First-principles data

Calculations on GaAl3P3As [Pm] with EV93 yield a directional harmonic mean hole mass ⟨1/mh*⟩⁻¹ of 0.319 mₑ.
Calculations on Mn5Pt4Au [P4/mmm] with r²SCAN+rVV10 (remark: not the ground state; doubtful) yield an electron spin polarization in an energy window around EF of -14.82 %.
With PBEsol+D3(BJ)+U, we obtain for cesium thulium sulfide (CsTmS2) [P63/mmc, No. 194] a total magnetic moment per atom of 0.5 μB per atom.
With PBEsol, we obtain for Ti8CdCu3 [C2/m] (+2.4% uniaxial strain along [001]) a volume per atom of 16 Å³/atom.
Calculations on YCo2NiGa4 [R-3m] (-1.5% uniaxial strain along [0001], other dimensions held) with r²SCAN+rVV10 yield a mean density of states in a window of roughly ±0.2 eV centred on EF of 0.518 states/eV per atom, a total energy per atom referenced to zero strain of 1.882 meV per atom and a uniaxial stress (tension positive) of -2.799 GPa.
With PBEsol, we obtain for SnGe4C7 [P3m1] a mean density of states in a window of roughly ±0.4 eV centred on EF of 0.171 states/eV per atom.
Calculations on ordered MnP0.25As0.75 [Pm, No. 6] with r²SCAN yield a total magnetic moment per atom of 1.0 μB per atom.
Calculations on tin silicide (Sn4Si3) [R3m, No. 160] with SCAN (remark: doubtful: it includes the strain energy of another functional's geometry) yield a ΔEf of 0.2 eV per atom.
With r²SCAN+SOC, we obtain for intermetallic Ba4AgAu2Bi [R3m, No. 160] (ordered R3m structure with 25% unlike-atom pairs) a mean density of states in a window of roughly ±0.4 eV centred on EF of 0.570 states/eV per atom.
With MACE-MPA-0 (machine-learned potential), we obtain for ZrMoSi2C4 [P3m1, No. 156] (remark: doubtful: it relaxed to a cell whose proportions differ from the given one's by over 8%) a volume per atom of 12 Å³/atom.
Calculations on calcium manganese chloride (CaMnCl6) [R-3, No. 148] with SCAN+rVV10 yield a ΔEf of -1.7 eV per atom.
Calculations on intermetallic Nb3In [Pm-3n, No. 223] (uniaxial strain ε = -0.75% along [110]) with r²SCAN yield a mean density of states in a window of roughly ±0.2 eV centred on EF of 1.429 states/eV per atom, a total energy per atom referenced to zero strain of -0.504 meV per atom and a uniaxial stress (tension positive) of 0.949 GPa.
With PET-MAD-S 1.6 (machine-learned potential), we obtain for V4ZnC2As [P-6m2, No. 187] a volume per atom of 12 Å³/atom.
With r²SCAN+D4, we obtain for C5H12N2S [P21/c] (at 0.5 GPa) a calculated minimum direct band gap of 4.264 eV.
Calculations on NbMo3CN3 [P3m1, No. 156] (+1.6% (0001) biaxial strain) with SevenNet-0 (machine-learned potential) yield a volume per atom of 11 Å³/atom.
Calculations on cesium iron fluoride (Cs2FeF6) [P-3m1, No. 164] (FM ordering) with PBEsol yield a mean density of states in a window of roughly ±0.4 eV centred on EF of 0.432 states/eV per atom, an electron spin polarization in an energy window around EF of 43.59 % and a highest spin moment of any atom of 3.282 Bohr magnetons.